Simulation summary

Compound & Case & Theory & Remark & Result \\
\hline
RuCl4* dissociation to RuCl3* + Cl* on C2H5/Ru(0001) with 4.9 C2H5 species/nm² & 1.02 nm² surface supercell & rev-vdW-DF2 & the layer has a lower arrangement that the search missed; the barrier may be too high, as the path starts above the reactants' lowest state; the layer rearranges into a higher form than its reference, and a lower one may exist; the search may have missed a lower arrangement of the layer & r(Ru···Cl) of the scissile bond in the transition structure 2.83 Å; absolute value of the transition-state imaginary frequency, frozen slab 89 cm^-1; net Bader charge of the adsorbate at the transition state -1.28 e; ZPE difference between transition state and initial state -0.01 eV \\
elementary step RuCl4* → RuCl3* + Cl* on the Al-terminated (100) surface of RuAl at a preadsorbed Al coverage of 14.9 nm⁻² & 1.07 nm² surface supercell & rev-vdW-DF2 & the saddle has no imaginary mode on a rigid slab; the layer is metastable; the saddle is mainly another motion than the bond's breaking & r(Ru···Cl) of the scissile bond in the transition structure 2.42 Å; net Bader charge of the adsorbate at the transition state -3.25 e; ZPE difference between transition state and initial state -0.01 eV \\